Simulation summary

* an isolated pair of neutral Ti and Xe atoms, lowest electronic state found, relative to the separate atoms: scalar-relativistic CCSD(T) (remark: not checked against measurements) E$_{int}$ at R = 1.5 Å 30.52 eV, E$_{int}$ at R = 1.6 Å 21.48 eV, E$_{int}$ at R = 1.8 Å 10.77 eV, E$_{int}$ at R = 2.2 Å 2.842 eV, E$_{int}$ at R = 2.4 Å 1.544 eV, E$_{int}$ at R = 2.6 Å 0.913 eV
* alpha-quartz silicon dioxide, arsenic–fluorine defect pair ($\mathrm{As_{Si}}$–$\mathrm{F_{O}}$), defect charge of 0: r²SCAN average net Bader charge of 2 silicon atoms at a distance of 3.3 Å from the defect centre 3.22 e, q$_{Bader}$(O) for one atom 3.5 Å from the defect center -1.61 e, q$_{Bader}$(O) for one atom 3.7 Å from the defect center -1.62 e, q$_{Bader}$(O) for one atom 3.8 Å from the defect center -1.61 e, q$_{Bader}$(O) for one atom 3.9 Å from the defect center -1.61 e, average net Bader charge of 2 oxygen atoms at a distance of 4.0 Å from the defect centre -1.62 e